crystal; symmetry; case; method; remark; result
diffusion of the pair of substitutional C and a vacancy on N sites along the Σ5 (210)[001] symmetric tilt grain boundary in rock-salt TiN; -; -; RPBE; not checked against measurements; "Em along [001] 3.19 eV; Em along [1-20] 3.38 eV; excess migration barrier over bulk for the easiest direction -0.94 eV; migration barrier in the easiest direction minus the bulk's, plus the segregation energy -0.97 eV"
W2C; P-31m; Sn migration by the interstitial mechanism; PBEsol on r²SCAN geometries; "not checked against measurements; a lower, disordered structure isn't counted"; "barrier to migration parallel to the (001) plane 0.97 eV; migration energy for three-dimensional diffusion 2.53 eV; formation energy of the highest transition state for Sn migration, referenced to bulk Sn 8.97 eV"
InP (indium phosphide); -; vacancy-assisted diffusion of substitutional nitrogen on phosphorus sites, path: the lowest for long-range travel, charge -1; r²SCAN; -; barrier height for migration 2.00 eV
Ta5N6; P63/mcm; Ge_{i} migration; optB86b-vdW on r²SCAN geometries; "not checked against measurements; a lower path may be missing; may be a little too low, as the path may rely on the cell's periodic images"; "barrier to migration parallel to the (001) plane 3.36 eV; upper bound on the migration barrier for three-dimensional diffusion 6.96 eV; formation energy of the highest transition state for Ge migration, referenced to bulk Ge 7.68 eV"
TaN (tantalum nitride); P-6m2; Pt_{i} migration; optB86b-vdW on r²SCAN geometries; "not checked against measurements; a lower path may be missing"; "barrier to migration parallel to the (001) plane 2.84 eV; upper bound on the migration barrier for three-dimensional diffusion 4.27 eV; formation energy of the highest transition state for Pt migration, referenced to bulk Pt 14.66 eV; activation energy for migration as a true interstitial, with no stop on a host atom's site 1.56 eV"
TiSi; Pnma; Sc migration by the vacancy mechanism, on Ti's site, paired with a vacancy of Ti, axes b < c < a; r²SCAN; "not checked against measurements; activation energies built on it missed their lab check"; "Em along [010] 3.20 eV; upper bound on the migration barrier for three-dimensional diffusion 3.67 eV; highest transition-state energy among the impurity hops, referenced to the ground-state impurity–vacancy complex 3.15 eV"
TiB2 (titanium diboride); P6/mmm; Ta_{i} migration; r²SCAN; not checked against measurements; "barrier to migration parallel to the (001) plane 3.68 eV; upper bound on the migration barrier for three-dimensional diffusion 4.40 eV"
monoclinic ZrO2; P21/c; Pt migration by the interstitial mechanism, path: the lowest for long-range travel along one line, charge +2; r²SCAN; not checked against measurements; barrier height for migration 3.73 eV
Mo2C (dimolybdenum carbide); Pbcn; vacancy-mediated migration of hafnium, on the Mo site, paired with a V_Mo, axes a < c < b; r²SCAN; "not checked against measurements; activation energies built on it missed their lab check"; "barrier to migration parallel to the (010) plane 2.60 eV; upper bound on the migration barrier for three-dimensional diffusion 2.79 eV; highest transition-state energy among the impurity hops, referenced to the ground-state impurity–vacancy complex 1.81 eV"
HfSiO4; I41/amd; Zr migration by the interstitial mechanism, path: the lowest for long-range travel along one line, charge +2; GGA-PBEsol; not checked against measurements; "barrier height for migration 0.30 eV; volume of migration, defined as +∂Em/∂p 0.8 Å3; rate of change of the diffusion barrier with equibiaxial tensile strain in the (001) plane 21 meV/%; min. dE_m/dε over orientations (uniaxial stress ∥ [100], tensile ε > 0) -63 meV/%; maximum strain derivative of the migration barrier over orientations, uniaxial stress along [100] (tensile strain positive) 82 meV/%"
TiTaN2; I41/amd; vacancy-mediated migration of tin, atomically ordered alloy, impurity substituting for nitrogen and paired with a vacant nitrogen site; r²SCAN; "not checked against measurements; activation energies built on it missed their lab check"; "Em along [010] 2.40 eV; upper bound on the migration barrier for three-dimensional diffusion 2.46 eV; highest transition-state energy among the impurity hops, referenced to the ground-state impurity–vacancy complex 0.77 eV"
NbN (niobium nitride); P-6m2; vacancy-mediated migration of zinc, occupying the Nb lattice site, associated with a missing Nb atom; PBEsol on r²SCAN geometries; "not checked against measurements; activation energies built on it missed their lab check"; "barrier to migration parallel to the (001) plane 2.52 eV; upper bound on the migration barrier for three-dimensional diffusion 3.65 eV; highest transition-state energy among the impurity hops, referenced to the ground-state impurity–vacancy complex 0.85 eV"
Ni2Si (dinickel silicide); Pnma; vacancy-mediated migration of germanium, replacing nickel, paired with a nickel vacancy, b the shortest and c the longest axis; optB86b-vdW on r²SCAN geometries; "not checked against measurements; activation energies built on it missed their lab check"; "Em along [010] 1.09 eV; upper bound on the migration barrier for three-dimensional diffusion 1.23 eV; highest transition-state energy among the impurity hops, referenced to the ground-state impurity–vacancy complex 1.00 eV"
Ru2Al3; I4/mmm; Mo migration by the vacancy mechanism, on Ru's site, paired with a vacancy of Ru; PBEsol on r²SCAN geometries; "not checked against measurements; an upper bound; activation energies built on it missed their lab check"; "barrier to migration parallel to the (001) plane 3.22 eV; upper bound on the migration barrier for three-dimensional diffusion 7.48 eV; highest transition-state energy among the impurity hops, referenced to the ground-state impurity–vacancy complex 2.60 eV"
diffusion of the interstitial B in bulk CsCl-type RhAl; -; -; RPBE; not checked against measurements; migration energy (Em) 0.59 eV
BN (boron nitride); F-43m; vacancy-assisted diffusion of substitutional titanium on boron sites, path: the lowest for long-range travel, charge -2; GGA-PBEsol; not checked against measurements; "barrier height for migration 4.65 eV; volume of migration, defined as +∂Em/∂p 1.0 Å3; strain derivative of the migration barrier for biaxial strain in the (001) plane (tensile positive), minimum over orientations -157 meV/%; biaxial strain sensitivity of the activation energy for migration, (001) plane, tension positive, signed maximum over orientations 177 meV/%; min. dE_m/dε over orientations (uniaxial stress ∥ [110], tensile ε > 0) -201 meV/%; maximum strain derivative of the migration barrier over orientations, uniaxial stress along [110] (tensile strain positive) 185 meV/%"
diffusion of the pair of substitutional Cu and a vacancy on Al sites along the coincidence interface of Al3Sc(111) with O-terminated α-quartz SiO2(0001); -; matched at 3:4 surface cells, rotated by 30°, SiO2 strained by 1.7% and 1.7%; RPBE; "the same calculation in r2SCAN missed its lab check; an idealized interface; a lower structure may exist"; "Em along [10-1] 1.75 eV; Em along [-12-1] 1.75 eV; excess migration barrier over bulk for the easiest direction 0.74 eV; migration barrier in the easiest direction minus the bulk's, plus the segregation energy -1.38 eV"
IrSi (iridium monosilicide); Pnma; vacancy-mediated migration of bismuth, replacing silicon, paired with a silicon vacancy, b the shortest and c the longest axis; PBEsol on r²SCAN geometries; "not checked against measurements; an upper bound; activation energies built on it missed their lab check"; "Em along [010] 1.62 eV; upper bound on the migration barrier for three-dimensional diffusion 3.47 eV; highest transition-state energy among the impurity hops, referenced to the ground-state impurity–vacancy complex 1.02 eV"
RhSi (rhodium silicide); Pnma; Ru_{i} migration, lattice constants ordered as b < a < c; optB86b-vdW on r²SCAN geometries; not checked against measurements; "Em along [010] 1.31 eV; barrier to migration parallel to the (001) plane 2.24 eV; migration energy for three-dimensional diffusion 2.30 eV; formation energy of the highest transition state for Ru migration, referenced to bulk Ru 4.26 eV; energy of the true interstitial relative to the lowest-energy configuration, in which it occupies a host site 0.27 eV; activation energy for migration as a true interstitial, with no stop on a host atom's site 1.88 eV"
MoSi2; I4/mmm; Pd migration by the interstitial mechanism; RPBE on r²SCAN geometries; not checked against measurements; "barrier to migration parallel to the (001) plane 2.83 eV; upper bound on the migration barrier for three-dimensional diffusion 3.43 eV"
Ti2N (dititanium nitride); P42/mnm; vacancy-mediated migration of antimony, occupying the Ti lattice site, associated with a missing Ti atom; PBEsol on r²SCAN geometries; "not checked against measurements; activation energies built on it missed their lab check"; "migration energy for three-dimensional diffusion 2.67 eV; highest transition-state energy among the impurity hops, referenced to the ground-state impurity–vacancy complex 2.22 eV"
Ta2AlC; P63/mmc; Li_{i} migration; RPBE on r²SCAN geometries; not checked against measurements; "barrier to migration parallel to the (001) plane 0.59 eV; upper bound on the migration barrier for three-dimensional diffusion 5.07 eV; formation energy of the highest transition state for Li migration, referenced to bulk Li 2.18 eV"
ZrC (zirconium carbide); Fm-3m; W_{i} migration; RPBE on r²SCAN geometries; not checked against measurements; "migration energy for three-dimensional diffusion 1.10 eV; formation energy of the highest transition state for W migration, referenced to bulk W 9.54 eV"
MoP (molybdenum phosphide); P-6m2; Ge_{i} migration; r²SCAN; not checked against measurements; "barrier to migration parallel to the (001) plane 1.39 eV; migration energy for three-dimensional diffusion 1.45 eV; formation energy of the highest transition state for Ge migration, referenced to bulk Ge 7.35 eV; energy of the true interstitial relative to the lowest-energy configuration, in which it occupies a host site 0.82 eV; activation energy for migration as a true interstitial, with no stop on a host atom's site 0.63 eV"